BC3Sc3 (P4/mmm, #123), V_Sc^× (6-fold site), 28-atom cell by HSE06 hybrid DFT => density of states within about 0.4 eV of the Fermi level 0.146 states/eV per atom
TiNbCN (P-6m2), P substituting for C (next to 5 Nb), 16.7% P by HISS => density of states within about 0.4 eV of the Fermi level 0.316 states/eV per atom
C2MoSi (R3m, #160), Si_i^×, 28-atom cell by GGA-PBEsol (remark: doubtful: the average over energy may be far from the value at the Fermi level itself, and can even change the other way) => density of states within about 0.4 eV of the Fermi level 0.458 states/eV per atom
AlIrSc2 (Fm-3m, #225), Ta_Sc, 1 in 16 by HSE12s => density of states within about 0.4 eV of the Fermi level 0.282 states/eV per atom
CSc3Si (Pm-3m, #221), V_Sc^×, 40-atom cell by GAM => density of states within about 0.4 eV of the Fermi level 0.351 states/eV per atom
Pd12Sc3Sn (P4/mmm, #123), V_Sc^× (site 2 of 2), 32-atom cell by rMS-RPBEl => density of states within about 0.4 eV of the Fermi level 0.754 states/eV per atom
Al9Nb2Ti (Fmmm, #69), Ge_Al (site 4 of 4), 1 in 27 by r2SCAN meta-GGA => density of states within about 0.4 eV of the Fermi level 0.243 states/eV per atom
Ge2Ni2Pd4Si (Amm2, #38), Ir_Pd (site 1 of 3), 1 in 16 by GGA-PBEsol => density of states within about 0.4 eV of the Fermi level 0.317 states/eV per atom
CsCl-type InRh, Si_In, 6.25% Si by SCAN+rVV10 => density of states within about 0.4 eV of the Fermi level 0.517 states/eV per atom
AgHfZr (P4/nmm, #129), Au_Ag, 1 in 8 by vdW-DF-cx => density of states within about 0.4 eV of the Fermi level 0.936 states/eV per atom
C2Ge3Si7 (P3m1, #156) by TM => density of states within about 0.4 eV of the Fermi level 0.111 states/eV per atom
Ca3LaPd4 (P4/mmm, #123), Y_La, 1 in 4 by HSE06 hybrid DFT => density of states within about 0.4 eV of the Fermi level 0.309 states/eV per atom
Al3CoTa2 (P63/mmc, #194), V_Al^×, 36-atom cell by GGA-PBEsol => density of states within about 0.4 eV of the Fermi level 0.769 states/eV per atom
Ni9SbTi2 (P4/mmm, #123), Pb_Sb, 1 in 4 by r2SCAN+SOC => density of states within about 0.4 eV of the Fermi level 0.456 states/eV per atom
TiMn3Ir2Al2 (P-4m2) by HISS => density of states within about 0.4 eV of the Fermi level 0.239 states/eV per atom, spin polarisation near the Fermi level 50.57 %, largest spin moment on one atom 4.200 μB
NbRh (P4/mmm, #123) by PBEsol+SOC => density of states within about 0.4 eV of the Fermi level 0.856 states/eV per atom
Co2MnSn (P4/mmm, #123) by LDA (VWN) => density of states within about 0.4 eV of the Fermi level 0.602 states/eV per atom, spin polarisation near the Fermi level 24.68 %, largest spin moment on one atom 3.080 μB [lab value: Co2MnSn (L2_1, Fm-3m): ordered moment 3.6 μB (for Mn)]
Mg2Pd3Si (R-3m, #166), Pd_Si^×, 24-atom cell by HSE06 hybrid DFT => density of states within about 0.4 eV of the Fermi level 0.273 states/eV per atom
Ag2BiPd5 (C2/m, #12), Ag_Pd^× (next to 4 Ag, 2 Bi and 6 Pd), 32-atom cell by GGA-PBEsol => density of states within about 0.4 eV of the Fermi level 0.445 states/eV per atom
La2Au4CuGa3 (P-4m2) by r2SCAN meta-GGA => density of states within about 0.4 eV of the Fermi level 0.518 states/eV per atom
Hf4Se7Te (P3m1), As substituting for Se (site 6 of 7), 1 in 21 by HSE06+D3(BJ) => density of states within about 0.4 eV of the Fermi level 0.119 states/eV per atom
Cu2GeLaSi (I4mm, #107), In_Si, 1 in 5 by HSE06 hybrid DFT => density of states within about 0.4 eV of the Fermi level 0.259 states/eV per atom
ScTiRh (P4/nmm), Au substituting for Rh, 1 in 8 by r2SCAN meta-GGA => density of states within about 0.4 eV of the Fermi level 0.867 states/eV per atom
Cu2InIrSc4 (R-3m, #166), V_Ir^×, 32-atom cell by SOGGA => density of states within about 0.4 eV of the Fermi level 0.747 states/eV per atom
AlCa6FeO2 (Fm-3m, #225) by r2SCAN+SOC => density of states within about 0.4 eV of the Fermi level 0.828 states/eV per atom, largest spin moment on one atom 2.894 μB, largest orbital moment on one atom, in size 0.141 μB
GdMnO8Sb2 (P2, #3) by GGA-PBEsol => density of states within about 0.4 eV of the Fermi level 0.120 states/eV per atom, spin polarisation near the Fermi level 99.73 %, highest zone-centre vibration of the computed cell 688.0 cm⁻¹, largest spin moment on one atom 6.837 μB
PtSrZn (P4/nmm, #129), V_Sr^×, 24-atom cell by r2SCAN+SOC => density of states within about 0.4 eV of the Fermi level 0.334 states/eV per atom
Ir2TaTi (P4/mmm, #123), V_Ti^×, 32-atom cell by r2SCAN meta-GGA => density of states within about 0.4 eV of the Fermi level 0.519 states/eV per atom
AlTi2W (Fm-3m, #225), Al_W^×, 32-atom cell by sX-LDA => density of states within about 0.4 eV of the Fermi level 0.459 states/eV per atom
As2CaPd (P21/m, #11) by r2SCAN meta-GGA => density of states within about 0.4 eV of the Fermi level 0.330 states/eV per atom
Ti2Ta2AlC3 (P3m1), N substituting for C (site 2 of 6), 16.7% N by HISS => density of states within about 0.4 eV of the Fermi level 0.252 states/eV per atom
ZrTiSn2S8 (P2/m), As substituting for S (next to 2 Sn and 1 Zr), 1 in 16 by SOGGA11 => density of states within about 0.4 eV of the Fermi level 0.265 states/eV per atom